Simulation summary

[DFT-HSE06] Pb2TiO4 [P42/mbc]: calculated E_g (direct) = 2.79 eV, calculated fundamental gap including spin–orbit effects = 2.57 eV
[r2SCANh] Ba31LaTi7BN32 [P1]: crystallographic density D_x = 5.68 g/cm^3, decomposition energy ΔE_d (compound minus competing phases) = 87 meV per atom
[DFT-r2SCAN] Mn2FeNi6Ir3 [P-3m1]: formation energy = -0.2 eV/atom
[DFT-HSE06] Cu7HfMo3O16(CO4) [P1]: V/N = 14 Å³/atom
[DFT-r2SCAN] RbHf8N9 [P-3m1]: bulk elastic modulus = 210 GPa
[DFT-r2SCAN] (001)-oriented Cu11Au7Si2 surface [P1]: surface formation energy = 1.2 J/m2
[r2SCAN+U] MgCo2Al6O12 [I41/amd], neutral oxygen vacancy: change in net spin moment caused by a single vacancy = 0.00 Bohr magnetons
[r2SCAN+rVV10] Ta3SiTe6 [Pnma]: formation energy = -0.4 eV/atom
[DFT-r2SCAN] LiSrCaAlSbSe2 [R-3m]: net magnetic moment μ = 0.0 Bohr magnetons per atom
[r2SCAN+rVV10] GaTa4Se9 [P3m1]: net magnetic moment μ = 0.0 Bohr magnetons per atom
[r2SCAN+U] K2FeAlO4 [C2221], (221) surface (remark: may be polar): surface formation energy = 1.0 J/m2
[DFT-r2SCAN] Sr2CoGeO6 [P4/mmm]: formation energy = -2.2 eV/atom
[DFT-r2SCAN] FeAsO4 [C2221]: calculated E_g (direct) = 2.52 eV
[r2SCAN+rVV10] Ca2CuAsTe [P63/mmc]: formation energy = -1.3 eV/atom
[r2SCAN+rVV10] Cs4ZnSe3 [P21/m]: crystallographic density D_x = 4.23 g/cm^3, decomposition energy ΔE_d (compound minus competing phases) = 20 meV per atom, energy of cohesion = 2.87 eV/atom
[r2SCAN+rVV10] ordered In0.5Ga0.5S [R3m]: crystallographic density D_x = 4.32 g/cm^3, decomposition energy ΔE_d (compound minus competing phases) = 48 meV per atom